Calculated properties

third transition state in the aqueous cleavage of the Ge-O bond of Ge(OH)3-OSiH3 (a cluster model of SiGe's oxide) by acetic acid, 3 further explicit waters, etchant at 1 mol/L, associative path; at this point: Ge-O breaks
functional: ωB97M-V/SMD//B3LYP-D4
Wiberg bond index of the Ge–O bond to the leaving group: 0.06
net atomic charge of the germanium centre from intrinsic atomic orbitals: 1.77 e
IAO atomic charge on the departing O atom: -0.90 e

Si vacancy near the interface of SiO2 on the (0001) and (000-1) faces of 4H-SiC, in 4H-SiC, 3.2 Å from interface 1 on the Si face (0001) facing SiO2, bonded to 4 C
functional: r²SCAN
remark: one site in one model; one charge is only metastable; the same calculation in HSE06 missed its lab check
thermodynamic transition level ε(-3/-4) relative to the 4H-SiC valence band maximum: 2.89 eV